CaRhSi (P213), (210) surface by DFT (r2SCAN) => surface energy per unit area 1.10 J m-2
La3Sc (Pm-3m), (221) face by DFT (PBE) => surface energy per unit area 0.88 J m-2
ScPSe (Pnma), (100) surface by r²SCAN+rVV10 => surface energy per unit area 0.36 J m-2
YNi (Pm-3m), (110) face, no spin by DFT (PBE) => surface energy per unit area 1.07 J m-2